First-principles data

We ran PBEsol on CoSe (space group No. 194) (uniaxial strain ∥ [0001]: -2.4%) and found that its average transverse strain is 0.752 %.
We ran PBE on CdMgSSe (space group P3m1) (+1% uniaxial strain along [1-100]) and found that its average transverse strain is -0.339 %.
We ran PBE+D3(BJ) on CdSnS3 (space group No. 160) (uniaxial strain ∥ [1-100]: -1.5%) and found that its average transverse strain is 0.652 %.
When AgNbS3 (space group No. 161) (uniaxial strain ∥ [1-100]: +1.2%) is calculated with PBEsol, the average transverse strain is -0.542 %.
When Hf5CN4 (space group No. 166) (uniaxial strain ∥ [0001]: +1%) is calculated with PBEsol, the average transverse strain is -0.275 %.
When HfNbCN (space group No. 160) (uniaxial strain ∥ [1-100]: -3%) is calculated with r2SCAN, the average transverse strain is 0.781 %.
When Sr3Ru2O7 (space group No. 139) (uniaxial strain ∥ [110]: -3%) is calculated with PBEsol, the average transverse strain is 0.879 %.
We ran PBEsol on BaYMn2O5 (space group No. 123) (uniaxial strain ∥ [001]: +1.2%) (remark: not the ground state) and found that its average transverse strain is -0.123 %.
We ran PBEsol on NbMoAl10 (space group No. 148) (uniaxial strain ∥ [0001]: -1%) and found that its average transverse strain is 0.260 %.
When hexagonal BN (uniaxial strain ∥ [1-100]: -1.6%) is calculated with rev-vdW-DF2, the average transverse strain is 0.140 %.
We ran PBEsol on Al5C3N (space group No. 194) (uniaxial strain ∥ [0001]: +2%) and found that its average transverse strain is -0.323 %.
We ran PBEsol on In2GaAlO6 (space group No. 187) (uniaxial strain ∥ [0001]: +2.25%) and found that its average transverse strain is -0.640 %.
When alpha-cristobalite SiO2 (uniaxial strain ∥ [110]: -1%) is calculated with PBEsol, the average transverse strain is -0.080 %.
When ZnO (space group P42/mnm) (+1% uniaxial strain along [001]) is calculated with PBE, the average transverse strain is -0.440 %.
We ran PBEsol on CrNiTe2 (space group No. 164) (uniaxial strain ∥ [11-20]: -3%) and found that its average transverse strain is 1.037 %.
When Pb2CGe (space group No. 186) (uniaxial strain ∥ [1-100]: +1.2%) is calculated with PBE, the average transverse strain is -0.394 %.
When NbSiC2 (space group No. 156) (uniaxial strain ∥ [1-100]: +0.75%) is calculated with PBEsol, the average transverse strain is -0.182 %.
When Pb3HgMgTe5 (space group No. 160) (uniaxial strain ∥ [0001]: +2.4%) is calculated with PBE, the average transverse strain is -0.792 %.
When ordered W0.75Mo0.25B2 (space group No. 156) (uniaxial strain ∥ [0001]: -1.6%) is calculated with PBE, the average transverse strain is 0.380 %.
We ran PBE on Zr3Co8Al (space group No. 160) (uniaxial strain ∥ [0001]: -1.2%) and found that its average transverse strain is 0.377 %.
When ordered WS0.25Se1.75 (space group No. 156) (uniaxial strain ∥ [11-20]: -1%) is calculated with PBE+D3(BJ), the average transverse strain is 0.164 %.
We ran r2SCAN+D3(BJ) on Sn4S3Se4Te (space group No. 156) (uniaxial strain ∥ [0001]: +3%) and found that its average transverse strain is -0.194 %.
We ran PBE on RhNiAl2 (space group No. 123) (uniaxial strain ∥ [001]: +1.2%) and found that its average transverse strain is -0.447 %.
We ran r2SCAN on NaY2FeO6 (space group No. 148) (uniaxial strain ∥ [0001]: +3%) and found that its average transverse strain is -0.226 %.